{"compound": "SrCr2(SeO3)4", "space_group": "P2/m", "method": "HSE", "sizes of the largest moments within atomic spheres (Cr) [μB]": 2.46}
{"compound": "B4O12SrTi3", "space_group": "No. 5", "method": "HSE", "sizes of the largest moments within atomic spheres (Ti) [μB]": 0.68}
{"compound": "Ba2IrO6Ti", "space_group": "No. 225", "method": "HSE", "sizes of the largest moments within atomic spheres (Ir) [μB]": 0.46}
{"compound": "CrCsF3", "space_group": "No. 140", "method": "HSE", "sizes of the largest moments within atomic spheres (Cr) [μB]": 3.09}
{"compound": "CuFeO6Y2", "space_group": "No. 14", "method": "HSE", "sizes of the largest moments within atomic spheres (Fe) [μB]": 3.89, "sizes of the largest moments within atomic spheres (Cu) [μB]": 1.01}
{"compound": "Ba2Sr6Cu3Co5O24", "space_group": "P2", "method": "HSE", "sizes of the largest moments within atomic spheres (Co) [μB]": 2.88, "sizes of the largest moments within atomic spheres (Cu) [μB]": 0.96, "sizes of the largest moments within atomic spheres (O) [μB]": 0.44}
{"compound": "As4Co3Mg3O16", "space_group": "No. 14", "method": "HSE", "sizes of the largest moments within atomic spheres (Co) [μB]": 2.58}
{"compound": "Cl4CuMg", "space_group": "No. 14", "method": "HSE", "sizes of the largest moments within atomic spheres (Cu) [μB]": 0.67}
{"compound": "O6PbVW", "space_group": "No. 5", "method": "HSE", "sizes of the largest moments within atomic spheres (V) [μB]": 0.79}
{"compound": "Br6HgLi2Mn", "space_group": "No. 146", "method": "HSE", "sizes of the largest moments within atomic spheres (Mn) [μB]": 4.54}
{"compound": "CuF7FeNa2", "space_group": "No. 9", "method": "HSE", "sizes of the largest moments within atomic spheres (Fe) [μB]": 4.11, "sizes of the largest moments within atomic spheres (Cu) [μB]": 0.83, "sizes of the largest moments within atomic spheres (F) [μB]": 0.11}
{"compound": "Br5K2Mn", "space_group": "No. 107", "method": "HSE", "sizes of the largest moments within atomic spheres (Mn) [μB]": 3.96}
{"compound": "F5FeY", "space_group": "No. 15", "method": "HSE", "sizes of the largest moments within atomic spheres (Fe) [μB]": 3.45}
{"compound": "Ac3O7W", "space_group": "No. 63", "method": "HSE", "sizes of the largest moments within atomic spheres (W) [μB]": 0.44}
{"compound": "Ag2F8InNa", "space_group": "No. 97", "method": "HSE", "sizes of the largest moments within atomic spheres (Ag) [μB]": 0.63}
{"compound": "NbS4Se2Ta2", "space_group": "No. 8", "method": "HSE", "sizes of the largest moments within atomic spheres (Nb) [μB]": 0.61, "sizes of the largest moments within atomic spheres (Ta) [μB]": 0.14}